Calculations on F on O's site next to N on O's site in cubic Y2O3 in Ia-3 (charge +1, spin 1/2, about C1 symmetry, nucleus: Y with 4 O at 2.16 to 2.30 Å, 1 N at 2.31 Å and 1 F at 2.53 Å, 2.31 Å from the atom with the most spin) with DD-PBE0 on HSE06 geometries (remark: the isotropic part lacks core polarization) yield a ⁸⁹Y Fermi contact coupling a_iso of 8.56 MHz and an anisotropic ⁸⁹Y hyperfine parameter b (A∥ = a + 2b) of -0.21 MHz.